## orthorhombic MgHg2SSe2 (Cmc21, No. 36)
DFT (PBEsol) results
electron effective mass: 0.05 m₀

## trigonal Hg3Mg5S7Se (P3m1, No. 156), +2% biaxial strain in the (0001) plane
DFT (PBEsol) results
electron effective mass: 0.12 m₀

## trigonal WMo2Se4Te2 (P3m1, No. 156), +1.2% uniaxial strain along [11-20]
HSE06+D3 results
electron effective mass: 0.57 m₀

## LiH3O2 (C2/m), -0.75% biaxial strain in the (001) plane
r²SCAN+D4 results
electron effective mass: 0.56 m₀